First-principles data

At the PBEsol + Landauer transport level, Mo at the Σ11 (113)[1-10] STGB in fcc Rh (Rh-site substitution, solute areal density 2.78 nm⁻²) (remark: the same calculation in r2SCAN missed its lab check on pure metals' clean boundaries; the solute hardly binds there; the solute's site lies off the boundary plane; may not be converged) shows an excess specific resistance relative to the clean boundary of 0.089 fΩ m², a specific resistance (resistance × area) of 0.291 fΩ m², a mean reflection coefficient for electrons of 40.5 % and a Landauer–Büttiker conductance per unit area of 1.394 ×10¹⁵ S/m².
At the r2SCAN + Landauer transport level, Ti at the Σ5 (310)[001] symmetric tilt grain boundary in bcc W (W-site substitution, solute areal density 1.26 nm⁻²) (remark: this method missed its lab check on pure metals' clean boundaries; the solute hardly binds there; the solute's site lies off the boundary plane; may not be converged) shows an excess specific resistance relative to the clean boundary of 0.070 fΩ m², a specific resistance (resistance × area) of 1.21 fΩ m², a mean reflection coefficient for electrons of 51.2 % and a Landauer–Büttiker conductance per unit area of 0.4242 ×10¹⁵ S/m².
At the PBEsol + Landauer transport level, the fcc Cu Σ7(321)[-111] symmetric tilt GB with Ta solute (Cu-site substitution, solute areal density 1.05 nm⁻²) (remark: the same calculation in r2SCAN missed its lab check on pure metals' clean boundaries; may not be converged) shows an excess specific resistance relative to the clean boundary of 0.184 fΩ m², a specific resistance (resistance × area) of 0.339 fΩ m², a mean reflection coefficient for electrons of 28.0 % and a Landauer–Büttiker conductance per unit area of 0.8250 ×10¹⁵ S/m².
At the r2SCAN + Landauer transport level, P solute at the Σ7(0001) twist GB in hcp Ru (Ru-site substitution, solute areal density 2.26 nm⁻²) (remark: this method missed its lab check on pure metals' clean boundaries; may not be converged) shows an excess specific resistance relative to the clean boundary of 0.019 fΩ m², a specific resistance (resistance × area) of 0.646 fΩ m², a mean reflection coefficient for electrons of 52.1 % and a Landauer–Büttiker conductance per unit area of 0.8072 ×10¹⁵ S/m².
At the LAK + Landauer transport level, the fcc Ir Σ7(321)[-111] symmetric tilt GB with O solute (Ir-site substitution, solute areal density 3.62 nm⁻²) (remark: the same calculation in r2SCAN missed its lab check on pure metals' clean boundaries; may not be converged) shows an excess specific resistance relative to the clean boundary of 0.060 fΩ m², a specific resistance (resistance × area) of 0.876 fΩ m², a mean reflection coefficient for electrons of 63.4 % and a Landauer–Büttiker conductance per unit area of 0.7232 ×10¹⁵ S/m².
At the PBEsol + Landauer transport level, Co substituting for Cu at the Σ5 (310)[001] symmetric tilt grain boundary in θ-CuAl2 (solute concentration per unit boundary area: 2.2 nm⁻²) (remark: the same calculation in r2SCAN missed its lab check on pure metals' clean boundaries; may include another fault beside the boundary; may not be converged) shows an excess specific resistance relative to the clean boundary of 0.12 fΩ m², a specific resistance (resistance × area) of 0.568 fΩ m², a mean reflection coefficient for electrons of 35.2 % and a Landauer–Büttiker conductance per unit area of 0.6195 ×10¹⁵ S/m².
At the LAK + Landauer transport level, the Σ3 (112)[1-10] symmetric tilt grain boundary in L1₂ Al3Sc with Ru at the Al site (solute concentration per unit boundary area: 1.22 nm⁻²) (remark: the same calculation in r2SCAN missed its lab check on pure metals' clean boundaries; may not be converged) shows an excess specific resistance relative to the clean boundary of 0.46 fΩ m², a specific resistance (resistance × area) of 2.23 fΩ m², a mean reflection coefficient for electrons of 55.6 % and a Landauer–Büttiker conductance per unit area of 0.2492 ×10¹⁵ S/m².
According to PBEsol + Landauer transport, Ni-for-Al substitution at the Σ7 [-111] (321) symmetrical tilt GB of RuAl (CsCl prototype) (solute concentration per unit boundary area: 3.0 nm⁻²) (remark: the same calculation in r2SCAN missed its lab check on pure metals' clean boundaries; may not be converged) has an excess specific resistance relative to the clean boundary of 0.18 fΩ m², a specific resistance (resistance × area) of 1.25 fΩ m², a mean reflection coefficient for electrons of 63.2 % and a Landauer–Büttiker conductance per unit area of 0.5043 ×10¹⁵ S/m².